Calculations on tetragonal (P42/nmc) HfO2 with Sr on 3.12% of the cation sites and compensating vacancies on 1.56% of the O sites (clamped to the polar phase's (111) plane at +2% biaxial strain, in its own lowest orientation, one quasi-random Hf31SrO63 cell) with r2SCAN+rVV10 (remark: the tetragonal cell is distorted, and is tetragonal only on average) yield an average AIM (Bader) charge of Sr of 1.60 e, an average AIM (Bader) charge of Hf of 2.73 e and an average AIM (Bader) charge of O of -1.37 e.